1. KNaGeF6 [F-43m], -1.5% biaxial strain in the (001) plane, other dimensions held: PET-MAD-S 1.6+D3(BJ) (machine-learned potential) (remark: without LO-TO splitting) highest Γ-point phonon frequency 643 1/cm